{"compound": "tetragonal CaRuPtSi2", "space_group": "I-4m2", "system": "Ge_{Si}, 1 out of 10", "method": "DFT (PBEsol)", "D(E) averaged from about 0.4 eV below to about 0.4 eV above E_F [states/eV per atom]": 0.351}